Q: What does r2SCAN molecular dynamics give for the recoil ejection of Cl from the surface of clean Mo(110) surface after addition of 4.8 Cl/nm² (0.84 nm² slab at 0 K, Cl launched at 4.749 eV along the outward normal from 0.01 Å below the top atom, 3 bonds to substrate Mo, single run)?
A: The surface-normal KE of Cl (t = 10.28 fs) is 4.11 eV, the surface-normal KE of Cl (t = 22.4 fs) is 3.04 eV, the surface-normal KE of Cl (t = 36.72 fs) is 2.11 eV, the surface-normal KE of Cl (t = 50.86 fs) is 1.53 eV, the surface-normal KE of Cl (t = 71.02 fs) is 1.08 eV and the surface-normal KE of Cl (t = 94.45 fs) is 0.85 eV.